Calculated properties

Q: What does r²SCAN give for Si substituting for Ga (12-fold site) in LaCu4Ga6 (space group P-6m2) (1 in 18)?
A: The near-Fermi-level density of states (DOS, window half-width ≈ 0.4 eV) is 0.305 states/eV per atom.

Task: estimate the MS-PBEl result for a (001)-oriented surface of orthorhombic UTcC2 (space group Pnma, #62) (5.5 Å thick layer).
Answer: near-Fermi-level density of states (DOS, window half-width ≈ 0.2 eV) 1.324 states/eV per atom

Q: What does HSE give for the (110) surface of CaHf4Zn5 (space group P4/mmm) (7.0 Å film)?
A: The calculated band gap Eg is 0.00 eV.

Q: What does GGA-PBEsol give for monoclinic In2Al6SnSb7 (space group C2, #5) (near pair)?
A: The calculated largest Eg near the Fermi energy is 0.625 eV and the calculated energy gap between occupied and unoccupied states is 0.000 eV.

Task: estimate the HSE result for monoclinic Ge2BiSb3Te8 (space group Cm, #8).
Answer: calculated band gap Eg 0.44 eV

Q: What does GGA-PBEsol give for monoclinic Ba3Sr3TiO8 (space group C2/m, #12)?
A: The formation energy from the elements is -2.82 eV/atom.

Task: estimate the r²SCAN+SOC result for a (110)-oriented surface of cubic HfRhCuZn (space group F-43m, #216) (4.4 Å thick layer).
Answer: calculated band gap Eg 0.00 eV

Task: estimate the GGA-PBEsol result for B substituting for N (next to 3 Hf and 3 Zr) in Hf3Zr4TiN8 (space group R-3m) (1 in 16).
Answer: substitution energy 2.69 eV

Q: What does optB86b-vdW give for P at the S position in trigonal ordered Sn0.6Ge0.4S0.4Se1.6 (space group P-3m1, #164) (1 in every 6 substituted) (remark: doubtful: it includes the strain energy of another functional's geometry)?
A: The substitution energy is 1.93 eV.

Q: What does HSE give for Pt at the Zn position in zinc silicate-II (1 in every 8 substituted)?
A: The c is 6.485 Å, the ⟨dNN⟩ (dopant site, 4-fold coordination) is 2.175 Å and the lattice volume change on a per-atom basis is 1.057 %.

Q: What does r²SCAN give for a neutral Al vacancy (next to 6 Al, 3 Mo, 1 Ta and 2 Ti) in orthorhombic TiTaMo2Al8 (space group Imm2, #44) (36-atom supercell)?
A: The near-Fermi-level density of states (DOS, window half-width ≈ 0.4 eV) is 0.531 states/eV per atom.

Task: estimate the r²SCAN result for a (001)-oriented surface of perovskite yttrium scandate (5.4 Å thick layer).
Answer: conduction band minimum below the vacuum level 2.18 eV

Task: estimate the HSE result for tetragonal Ga2SnTe (space group I-42d, #122).
Answer: calculated largest Eg near the Fermi energy 0.684 eV and calculated energy gap between occupied and unoccupied states 0.684 eV

Q: What does DFT-LDA give for the (10-10) surface of Y2Ni3Cu (space group P63/mmc) (4.4 Å film) (remark: doubtful: it includes the strain energy of another functional's geometry)?
A: The surface energy γ is 1.62 J m⁻².

Task: estimate the r²SCAN result for a (11-20)-oriented surface of trigonal V2SnO6 (space group P-31m, #162) (7.3 Å thick layer).
Answer: mean nearest-neighbor separation 1.810 Å, slab thickness between the outermost nuclei 6.690 Å and shortest interatomic distance 1.656 Å

Task: estimate the GGA-PBEsol result for a neutral Ta-on-Li antisite in cubic LiTaIrAl (space group F-43m, #216) (32-atom supercell) (remark: doubtful: the moment doesn't fit the electron count, so bands are partly filled on this k-mesh).
Answer: total spin moment per cell 1.627 Bohr magnetons and largest on-site spin moment 0.508 Bohr magnetons